Computed values

formula, symmetry, case, method, remark, energy of substitution [eV]
CaYPd5Ge2, P4/mmm, "As substituting for Ge, 1 in 8", PBEsol, -, -0.2
Rh-Sn compound Rh7Sn, Fm-3m, "substitutional silicon impurity at the tin site (Si_Sn), 1 out of 4", r2SCAN+SOC, -, -0.7
Zr-Ag compound Zr2Ag, I4/mmm, "substitutional gold impurity at the silver site (Au_Ag), 1 out of 9", r2SCAN, -, -1.1
Sc5CSe4, I4/m, "S substituting for Se, 1 in 12", HSE06, -, -0.5
cadmium mercury zinc sulfide CdHg2Zn3S6, P3m1, "substitutional gallium impurity at the zinc site (Ga_Zn) (site 2 of 3), 1 out of 9", r2SCAN, doubtful, 1.3
strontium palladium germanide Sr2Pd6Ge3, P31m, "substitutional zirconium impurity at the strontium site (Zr_Sr), 1 out of 6", r2SCAN, -, 0.6
iron zirconium silicide Fe2Zr3Si4, C2/m, "substitutional titanium impurity at the zirconium site (Ti_Zr) (13-fold site), 1 out of 9", r2SCAN, -, 0.4
Ag2CdSnSe4, Pm, "Al substituting for Cd, 1 in 4", r2SCAN+D3(BJ), doubtful: it includes the strain energy of another functional's geometry, -1.2
SC16 GaAs, Pa-3, "W substituting for Ga, 1 in 16", r2SCAN, -, 3.1
3R beta-CuCNS, -, "substitutional antimony impurity at the sulfur site (Sb_S), 1 out of 8", r2SCAN, -, 1.9
Rb-K-Au-Bi compound Rb2KAu3Bi2, R-3m, "substitutional tin impurity at the bismuth site (Sn_Bi), 1 out of 8", LDA, doubtful, 0.4
silver manganese titanium sulfide AgMnTiS4, Imma, "substitutional lead impurity at the silver site (Pb_Ag), 1 out of 4", SevenNet-l3i5 (machine-learned potential), -, 0.1
barium zinc oxysulfide (BaZnOS), P3m1, "substitutional nitrogen impurity at the oxygen site (N_O), 1 out of 9", r2SCAN, -, 5.4
beryllium cadmium telluride BeCd4Te5, Cm, "substitutional selenium impurity at the tellurium site (Se_Te) (next to 1 Be), 1 out of 15", HSE06, doubtful: it includes the strain energy of another functional's geometry, -0.4
strontium zinc nitride Sr3ZnN, R-3m, "substitutional magnesium impurity at the zinc site (Mg_Zn), 1 out of 7", PBEsol, -, 0.1
A15 V3Pt, -, "substitutional lead impurity at the platinum site (Pb_Pt), 1 out of 8", r2SCAN, -, 2.9
Hf-Mo-Pt compound Hf2MoPt, Fm-3m, "substitutional zinc impurity at the platinum site (Zn_Pt), 1 out of 8", r2SCAN, -, 2.1
Sr-Ir-Pt-Ga compound Sr2IrPt3Ga4, C222, "substitutional indium impurity at the gallium site (In_Ga) (site 3 of 3), 1 out of 12", PBEsol, -, 0.9
Ag3VS3Se, R3m, "substitutional lead impurity at the silver site (Pb_Ag), 1 out of 12", GAM, doubtful: it includes the strain energy of another functional's geometry, -0.4
Ba2F5, Ibam, "S substituting for F (site 2 of 3), 1 in 20", vdW-DF, doubtful: it includes the strain energy of another functional's geometry, -0.5
Ti6Rh7Al16, Fm-3m, "Cu substituting for Rh (site 1 of 2), 1 in 7", BEEF-vdW, -, 1.5
hafnium titanium nitride Hf3Ti2N5, I4/mmm, "substitutional lead impurity at the hafnium site (Pb_Hf) (site 2 of 2), 1 out of 15", r2SCAN+rVV10, doubtful: it includes the strain energy of another functional's geometry, 8.0
Cu-Al compound Cu2Al3, P-3m1, "substitutional tantalum impurity at the aluminum site (Ta_Al) (6-fold site), 1 out of 27", r2SCAN+SOC, doubtful: it includes the strain energy of another functional's geometry, 2.1
Sr2HfS4, Pbam, "F substituting for S (next to 2 Hf), 1 in 16", PBEsol, -, -1.3